First-principles data

Compound & Symmetry & System & Theory & Remark & Result \\
\hline
AlN & - & $\mathrm{B_{Al}}$-$\mathrm{Y_{Al}}$ complex, charge -1, spin 1/2, about Cs symmetry, nucleus: N with 1 B at 1.59 Å and 3 Al at 1.91 to 1.92 Å, 1.59 Å from the atom with the most spin, mean of 2 alike & DD-PBE0 on HSE06 geometries & - & isotropic hyperfine parameter A$_{iso}$ of ¹⁴N 13.9 MHz; dipolar hyperfine coupling T of ¹⁴N (A∥ = A$_{iso}$ + 2T) 1.91 MHz; ¹⁴N nuclear quadrupole coupling constant 1.44 MHz; atomic spin population (Voronoi partitioning) 0.045 electrons \\
GaN & - & $\mathrm{Ca_{Ga}}$-$\mathrm{P_{N}}$ complex, charge 0, spin 1/2, about C3v symmetry, nucleus: N with 3 Ga at 1.88 to 1.91 Å and 1 Ca at 2.18 Å, 3.56 Å from the atom with the most spin, mean of 3 alike & DD-PBE0 on HSE06 geometries & - & isotropic hyperfine parameter A$_{iso}$ of ¹⁴N 0.91 MHz; dipolar hyperfine coupling T of ¹⁴N (A∥ = A$_{iso}$ + 2T) 1.00 MHz; ¹⁴N nuclear quadrupole coupling constant -2.93 MHz; atomic spin population (Voronoi partitioning) 0.017 electrons \\
h-BN & P6$_3$/mmc & $\mathrm{C_{B}}$-$\mathrm{C_{N}}$ complex, at the measured lattice, charge -1, spin 1/2, about C2v symmetry, nucleus: N with 1 C at 1.42 Å and 2 B at 1.44 to 1.46 Å, 1.42 Å from the atom with the most spin, mean of 2 alike & r²SCAN on HSE06 geometries & in a test radical the isotropic part was over 25% off the all-electron value & isotropic hyperfine parameter A$_{iso}$ of ¹⁴N -5.58 MHz; dipolar hyperfine coupling T of ¹⁴N (A∥ = A$_{iso}$ + 2T) 0.06 MHz \\